Computed values

[HSE06] ordered AlP0.25As0.25Sb0.5 [#8], (010) facet, 4.1 Å thick film: ionization potential = 5.96 eV
[LDA] Au5Ag [#12]: density of electronic states g(E) within roughly 0.2 eV on either side of the Fermi level = 0.269 states/eV per atom
[PBE] Ge2CSi5 [#6]: density of electronic states g(E) within roughly 0.4 eV on either side of the Fermi level = 0.136 states/eV per atom
[r2SCAN+D3(BJ)] Nb2W2S3Se4Te [Cm]: formation energy = -0.85 eV/atom